Calculated properties

Crystal & Case & Functional & Remark & ⁶⁷Zn quadrupolar coupling constant C_Q [MHz] \\
\hline
amorphous oxide of In and Zn in the atomic ratio 1:5 & Zn atom (bonded to 3 O; to 4 O without the defect; 3.88 Å from the defect) at an O vacancy holding one H (charge -1; as H on metal; the missing O was bonded to 4 Zn; nearest metals Zn at 1.9 Å, Zn at 1.9 Å, Zn at 2.0 Å, Zn at 2.5 Å and In at 3.0 Å) & LAK on r2SCAN geometries & such values missed their lab check; a learned potential made the glass; it may ionize in a larger cell; metals trap two of the electrons, and in HSE06 such forms are almost never as stable as charge +1 & -46.3 \\